Within PET-OMat-S (machine-learned potential), a neutral O vacancy in Hf6O in P-31c (42-atom cell, Hf-rich) is found to have a formation energy of -0.04 eV.